Calculated properties

r²SCAN predicts that Y₄Se₇S (P1) has a mean electronic permittivity of 14.04.

r²SCAN+rVV10 and r²SCAN predicts that Cd₂TeSe (P3m1) has a mean electronic permittivity of 7.01.

r²SCAN gives Ti₂CaO₅ (C2) a mean electronic permittivity of 4.88.

r²SCAN predicts that CaBa₃O₄ (Amm2) has a mean electronic permittivity of 3.78.

r²SCAN gives PrVO₄ (praseodymium vanadate) (I4₁/amd) a mean electronic permittivity of 3.90, a mean static permittivity of 10.4, a mean polar phonon of 60 meV and a mean phonon of 47 meV.

r²SCAN gives 15R-ZnS (R3m) a mean electronic permittivity of 5.40. Experimentally, ZnS (phase not stated) has an electronic permittivity of 5.

r²SCAN gives La₄Ca₃O₉ (R3) a mean electronic permittivity of 3.82.

r²SCAN+rVV10 and r²SCAN predicts that Ga₄HgAs₄Se (R3m) has a mean electronic permittivity of 11.77.